Calculated properties

Task: estimate the DFT-r2SCAN result for LiIn3As2Se2 (P-4m2).
Answer: mean atomic volume 27 Å³ per atom

Task: estimate the DFT-PBE result for a sheet of Hg2CrO4 (on the lattice of Hg2MoO4) (remark: doubtful).
Answer: theoretical electronic band gap 1.8 eV

Task: estimate the WC result for trigonal Mg1 N2 Sn1 (P3m1) (+0.8% equibiaxial strain in (11-20)).
Answer: mean atomic volume 15 Å³ per atom

Task: estimate the optB88-vdW result for tetragonal N2 Ta1 W1 (P4/mmm) (same cell size and shape as TaNbN2).
Answer: mean density of states in a window of roughly ±0.2 eV centred on E_F 0.587 states/eV per atom